Crystal & Symmetry & Case & Theory & Remark & 3D migration energy barrier E$_{m}$ without zero-point correction [eV] & ZPE-corrected 3D migration barrier (ZPE from r2SCAN) [eV] \\
\hline
Ti2N & P42/mnm & C migration by the interstitial mechanism, at rest C takes a site of N and pushes that atom out & PBEsol on rescaled r²SCAN geometries & not checked against measurements; the lowest interstitial has a host atom off its site, which may take a high barrier to reach; in the undisturbed crystal it would dissolve less, bind to vacancies much more strongly and perhaps move faster; reaching this path from the most stable site may cost more & 2.96 & 2.93 \\